Formula; Case; Functional; Remark; Result
the reaction Ir(hfac)(CO)2* → Ir(hfac)(CO)* + CO* on Ir(211) precovered with 2.2 B per nm²; 1.82 nm² cell, hfac: hexafluoroacetylacetonate; harmonic transition-state theory on rev-vdW-DF2; "this method missed its lab check on clean surfaces' barriers; may be too fast, as any rise to the separated fragments isn't counted"; "decadic logarithm of the forward rate coefficient in s⁻¹ at 200 °C 10.6; decadic logarithm of the forward rate coefficient in s⁻¹ at 300 °C 11.0; decadic logarithm of the forward rate coefficient in s⁻¹ at 400 °C 11.3; log10 of the reaction probability per gas-surface collision at 300 °C 0.0"
gas-phase ligand exchange Rh(EtCp)(chd) + AlH3 → RhH(chd) + AlH2(EtCp); chd: 1,3-cyclohexadiene; PW6B95-D3(BJ)//ωB97X-D3(BJ); not checked against measurements; ΔHr(T = 298 K) 143.1 kJ/mol